- C in Fd-3m, cubic, interstitial Li atom, q = +1, without phonon-carrier scattering: HSE06 (partly with r2SCAN force constants) + T-matrix and Boltzmann transport (remark: the same calculation in r2SCAN missed its lab check on dopants that give free carriers; from a small supercell, whose images affect the defect strongly) defect concentration for a 10% reduction in lattice thermal conductivity at 300 K 8.7e+18 per cm³, defect concentration for a 50% reduction in lattice thermal conductivity at 300 K 1.7e+20 per cm³
- zinc-blende CdS in F-43m, interstitial Mg: r2SCAN with HSE06 band edges (remark: a further charge may be stable; a lower state may be missing) highest thermodynamically stable charge state 2 e, lowest stable charge state q 0.00 e
- layered La-doped Pca2₁ ZrO<sub>2</sub>, La on 6.25% of cation sites filling adjacent cation planes ⊥ b in turn, with compensating vacancies on 1.56% of O sites, free of stress, Zr<sub>30</sub>La<sub>2</sub>O<sub>63</sub> per cell, coherent 180° polarization switching through the tetragonal (t) phase: r2SCAN+rVV10 average displacement of the anions with respect to the cations 0.526 Å, path-averaged Z* per anion -1.97 e
- zinc oxide (ZnO), missing Zn atom complexed with an interstitial H atom, charge 0, spin 1/2, about C1 symmetry, nucleus: Zn with 4 O at 1.94 to 2.00 Å, 2.0 Å from the atom with the most spin, the higher in isotropic coupling's size of 2 such: DD-PBE0 on HSE06 geometries quadrupole coupling constant of ⁶⁷Zn 17.3 MHz, net unpaired spin inside the atomic Voronoi polyhedron 0.007 electrons
- reaction Ta((CH3)3CN)(N(CH3)2)* → Ta((CH3)3CN)* + N(CH3)2* on Si-terminated TaSi2(10-12): rev-vdW-DF2 (remark: this method missed its lab check; the barrier may be too low, as DFT didn't follow the whole path) forward activation barrier from the adsorbed reactant 1.18 eV
- H interstitial in low-density amorphous InGaZnO<sub>4</sub> (4.75 g/cm³), mean across 7 OH sites, each with 1 In and 2 Zn next to its O, Fermi level at the bottom of the conduction band, with respect to ½H<sub>2</sub>: HSE06 (remark: a learned potential made the glass; not checked against measurements) energy of formation for charge state +1 -0.58 eV
- model of the native oxide film on cobalt, wurtzite CoO(0001) with bridging OH at a surface density of 5.7 nm⁻², reaction [C2H3O2]* + Hf(NMe2)4 → NMe2* + [C2H3O2]Hf(NMe2)3* (Hf(NMe2)4 = tetrakis(dimethylamido)hafnium) at a full inhibitor layer of acetic acid (bound by AcOH + OH* → C2H3O2* + H2O; 5.7 per nm²), A = 1.40 nm² per cell: HSE06-D3(BJ)//r2SCAN+rVV10 (remark: not checked against measurements) reaction energy to the adsorbed products, relative to the separated reactants 0.38 eV
- amorphous In-Zn-O (In:Zn = 1:2) containing one interstitial H<sub>2</sub> molecule, averaged over sites neighbouring voids: HSE06 (relaxed in HSE06) + transition-state theory with r2SCAN prefactors (remark: a learned potential made the glass; not checked against measurements) log10 of the per-second rate, lowest barrier, for H<sub>2</sub> → metal-site H + hydroxyl at charge 0 and 100 °C 7.2, log10 of the per-second rate, lowest barrier, for H<sub>2</sub> → metal-site H + hydroxyl at charge 0 and 250 °C 8.5, log10 of the per-second rate, lowest barrier, for H<sub>2</sub> → metal-site H + hydroxyl at charge 0 and 400 °C 9.3
- the gas-phase dissociative electron attachment e⁻ + SiHFI → SiFI + H⁻: r2SCAN-D4//ωB97X-D3(BJ) (remark: not checked against measurements) E<sub>th</sub> (thermochemical, 0 K) 1.48 eV
- gas-phase dissociative electron attachment e⁻ + Hf(NEt2)3 → Hf(NEt2)2⁻ + NEt2: r2SCAN-D4//ωB97X-D3(BJ) (remark: not checked against measurements) E<sub>th</sub> (thermochemical, 0 K) 3.75 eV
- isolated neutral V–Ni diatomic system, lowest electronic state found, unrestricted calculation: scalar-relativistic r2SCAN N<sub>α</sub> − N<sub>β</sub> at R = 0.2 Å 3, N<sub>α</sub> − N<sub>β</sub> at R = 0.35 Å 1, N<sub>α</sub> − N<sub>β</sub> at R = 0.4 Å 1, N<sub>α</sub> − N<sub>β</sub> at R = 0.45 Å 1, N<sub>α</sub> − N<sub>β</sub> at R = 0.5 Å 1, N<sub>α</sub> − N<sub>β</sub> at R = 0.6 Å 3
- Si<sub>2</sub>H<sub>6</sub> on Si<sub>0.5</sub>Ge<sub>0.5</sub>(100)-(2×1):Cl, one Cl on every dimer atom, not dissociated, surface concentration 0.82E14 cm-2: rev-vdW-DF2//r2SCAN+rVV10 (remark: not checked against measurements; one random arrangement of the alloy; at best metastable, as a reacted form is lower in r2SCAN+rVV10) electronic adsorption energy ΔE<sub>ads</sub>, exothermic negative -0.22 eV
- the reaction AlCl3F* → AlCl3* + F* on Al/Rh-terminated RhAl(110): optB88-vdW//rev-vdW-DF2 (remark: this method puts whole depositions too far uphill) surface reaction energy ΔE, each adsorbate in its own cell 0.51 eV
- baddeleyite-type HfO<sub>2</sub>, interstitial H atom complexed with an interstitial H atom, most stable geometry for each charge state: r2SCAN (remark: the pair may not be bound; not checked against measurements) transition level (+2/0) above E<sub>v</sub> 2.62 eV, pressure derivative of the (+2/0) level position above the valence-band maximum 11 meV/GPa, pressure dependence of the (+2/0) level depth below E<sub>C</sub>, d(E<sub>C</sub> − E<sub>T</sub>)/dP -5 meV/GPa
- gas-phase reaction Al(CH3)Cl2 → AlCl + CH3Cl: ωB97M-V//PBE0-D3(BJ) (remark: not checked against measurements) ΔH<sub>r</sub>(T = 298 K) 284.4 kJ/mol
- an O vacancy with added H near the interface of Si4O5N2 on Si(001), 0.3 Å into the amorphous Si4O5N2 from interface 1: HISS (remark: one site in one model; the same calculation in HSE06 missed its lab check) ε(+1/0) − E<sub>VBM</sub>, Si 0.86 eV
- Σ13 (111) twist grain boundary in fcc Al: r2SCAN radius of the largest empty sphere, measured to the nearest atom center 2.04 Å
- hydroxyl-covered β-Ga<sub>2</sub>O<sub>3</sub>(010) surface bearing 5.8 terminal and 5.8 bridging OH groups nm⁻², reaction O-H* + SnBr4 → O-SnBr3* + HBr (first ligand exchange), A = 1.37 nm² per surface cell: r2SCAN+rVV10 length of the newly formed Sn-O bond in the product 1.96 Å
- the aqueous oxidation of the Si-Si bond of SiH(SiH3)2-SiH3 (a cluster model of silicon) by peracetic acid with HF, 3 further explicit waters, etchant at 1 mol/L, its parts already together, one-step oxidation: ωB97M-V/SMD//B3LYP-D4 (remark: this method missed its lab check; the change with temperature is unreliable) Gibbs free energy barrier at 80 °C (largest rise from the reactants or any preceding minimum) 128.4 kJ/mol, lg(k/s⁻¹) per bond from Eyring theory at 80 °C and c(preassociated etchant) = 1 mol/L -6.1
- non-crystalline In–Ga–Zn oxide with [In]:[Ga]:[Zn] = 3:1:2, O atom (bonded to 2 In and 2 Zn; 3.52 Å from the defect) at an O vacancy holding one H (charge -1; as H on metal; the missing O was bonded to 1 In, 1 Ga and 2 Zn; nearest metals Zn at 1.9 Å, Ga at 1.9 Å, Zn at 2.4 Å, In at 3.2 Å and Ga at 3.4 Å): r2SCAN (remark: not checked against measurements; a learned potential made the glass; it may ionize in a larger cell; metals trap two of the electrons, and in HSE06 such forms are almost never as stable as charge +1; without the cell's charged background, about 0.2 eV higher per unit of positive charge; with the core hole its sign may differ) O 1s binding energy shift in the initial-state approximation, relative to the O mean in the pristine film 0.83 eV, O 1s BE shift (initial state only, same atom, defective minus pristine) 0.16 eV
- hydroxylated m-ZrO<sub>2</sub>(-111) with 4.5 bridging OH/nm², reaction MoCl5 → MoCl4* + Cl* at a full inhibitor layer of (dimethylamino)trimethylsilane (bound by SiMe3(NMe2) + H* → SiC3H9* + C2H7N; 3.0 per nm²), supercell area 1.33 nm², p<sub>gas</sub> = 10 Pa: transition-state theory on HSE06-D3(BJ)//r2SCAN+rVV10 (remark: not checked against measurements; from a constrained structure, not a true saddle; the top may be a constrained point on the way into the layer; with estimated vibrations) log10 of the rate constant from the adsorbed state in s⁻¹ at 400 °C 6.7
- lithium zirconium selenide (LiZrSe<sub>2</sub>) in P-3m1, trigonal, r2SCAN-relaxed structure: PBEsol + Boltzmann transport with a constant mean free path (remark: the same calculation in r2SCAN missed its lab check; the lattice has imaginary phonons at 295 K in one or more functionals; so anisotropic that a polycrystal's value can lie far from the mean) apparent charge-carrier density from the modulus of the mean Hall constant at 295 K 2.65 ×10²² cm⁻³, Hall mobility per nm of mean free path at 295 K 1.35 cm²/(V s)
- SiH3CH3 adsorbed on Si-terminated ZrSi2(021) (axes c < a < b): rev-vdW-DF2 (remark: this method missed its lab check) adsorbate binding energy (negative = attractive) -0.47 eV, formation energy referenced to gas-phase CH<sub>4</sub>, SiH<sub>4</sub> and H<sub>2</sub> -0.22 eV
- NH<sub>2</sub>* → NH* + H* on Cu(111): RPBE//rev-vdW-DF2 (remark: not checked against measurements) surface reaction energy ΔE, each adsorbate in its own cell 0.52 eV